{"formula": "hydroxylated α-Al2O3(0001), with 15.3 bridging OH per nm², after adsorbing 1.5 HF per nm²", "case": "removal of one surface atom as H2O(g), 1.37 nm² cell", "xc": "r²SCAN+rVV10", "remark": "not checked against measurements; a rebuilt layer, which a real surface needn't reach; an upper bound", "lowest-energy removal cost among the sites examined, any ligands taken off the surface [eV]": 0.67}